First-principles data

| Compound | Space group | System | Functional | Remark | Result |
|---|---|---|---|---|---|
| Al$_{3}$Mn | - | (100)-oriented film, about 9 Å thick, with Ga for the outermost Al | PBEsol+DMFT | - | largest long-lived d-shell local moment in the paramagnetic state 3.019 μ_B; largest instantaneous d-shell magnetic moment 3.264 μ_B |
| TiZrB$_{4}$ | No. 191 | (11$\bar{2}$0) slab, 4.6 Å film | PBEsol+DMFT | - | largest long-lived d-shell local moment in the paramagnetic state 0.113 μ_B; largest instantaneous d-shell magnetic moment 1.536 μ_B; m*/m$_{band}$ 1.057 |
| Mn$_{4}$MgO$_{8}$ | No. 5 | $\mathrm{S_{O}}$ (site 4 of 4), 1 in 16 | PBEsol+DMFT | - | largest long-lived d-shell local moment in the paramagnetic state 3.898 μ_B; largest instantaneous d-shell magnetic moment 3.978 μ_B |
| TiIrCoSi | F-43m | (110) surface, 4.2 Å film | PBEsol+DMFT | not the ground state | largest long-lived d-shell local moment in the paramagnetic state 0.274 μ_B; largest instantaneous d-shell magnetic moment 1.563 μ_B; m*/m$_{band}$ 1.290 |
| AlCoMn$_{2}$ | No. 216 | $\mathrm{Cd_{Al}}$, 1 in 8 | PBEsol+DMFT | - | largest long-lived d-shell local moment in the paramagnetic state 3.265 μ_B; largest instantaneous d-shell magnetic moment 3.492 μ_B |
| CoFe$_{2}$Ge | No. 216 | $\mathrm{Cu_{Co}}$, 25% Cu | PBEsol+DMFT | - | largest long-lived d-shell local moment in the paramagnetic state 2.418 μ_B; largest instantaneous d-shell magnetic moment 2.650 μ_B |
| TiPt7 | I4/mmm | - | PBEsol+DMFT | - | largest long-lived d-shell local moment in the paramagnetic state 0.025 μ_B; largest instantaneous d-shell magnetic moment 1.542 μ_B; m*/m$_{band}$ 1.007 |
| GaCo$_{2}$Ge$_{2}$ | No. 164 | - | PBEsol+DMFT | - | largest long-lived d-shell local moment in the paramagnetic state 0.071 μ_B; largest instantaneous d-shell magnetic moment 1.345 μ_B; m*/m$_{band}$ 1.272 |
| Cr4GeSe8 | F-43m | neutral Se vacancy (3-fold site), 26-atom cell | PBEsol+DMFT | - | largest long-lived d-shell local moment in the paramagnetic state 3.657 μ_B; largest instantaneous d-shell magnetic moment 3.825 μ_B |
| Ruddlesden-Popper Fe$_{2}$Sr$_{3}$O$_{6}$ | No. 139 | - | PBEsol+DMFT | not the ground state | largest long-lived d-shell local moment in the paramagnetic state 4.626 μ_B; largest instantaneous d-shell magnetic moment 4.661 μ_B |
| ZnCo$_{3}$C | No. 166 | $\mathrm{Ga_{Zn}}$, 1 in 7 | PBEsol+DMFT | - | largest long-lived d-shell local moment in the paramagnetic state 0.407 μ_B; largest instantaneous d-shell magnetic moment 1.456 μ_B |
| LaPt2PdSi2 | P-3m1 | - | PBEsol+DMFT | - | largest long-lived d-shell local moment in the paramagnetic state 0.023 μ_B; largest instantaneous d-shell magnetic moment 0.754 μ_B; m*/m$_{band}$ 1.006 |
| Al$_{4}$GaFe$_{15}$ | No. 123 | - | PBEsol+DMFT | - | largest long-lived d-shell local moment in the paramagnetic state 1.751 μ_B; largest instantaneous d-shell magnetic moment 2.307 μ_B |
| MnAlSi | P4/nmm | (001) surface, 22.8 Å film | PBEsol+DMFT | - | largest long-lived d-shell local moment in the paramagnetic state 1.489 μ_B; largest instantaneous d-shell magnetic moment 2.321 μ_B; m*/m$_{band}$ 3.095 |
| CrBa$_{2}$O$_{3}$F | No. 129 | - | PBEsol+DMFT | - | largest long-lived d-shell local moment in the paramagnetic state 2.905 μ_B; largest instantaneous d-shell magnetic moment 3.043 μ_B |
| Ir$_{3}$Fe | No. 123 | $\mathrm{Mg_{Ir}}$ (site 1 of 2), 1 in 24 | PBEsol+DMFT | - | largest long-lived d-shell local moment in the paramagnetic state 0.969 μ_B; largest instantaneous d-shell magnetic moment 2.100 μ_B |